Calculated properties

With r²SCAN+rVV10, we obtain for the L12 NbAl₃ (111) surface a surface energy of 1.04 J/m². With r²SCAN, we obtain for the BaCaSn₂ (130) surface in Cmcm, No. 63 a surface energy of 0.59 J/m².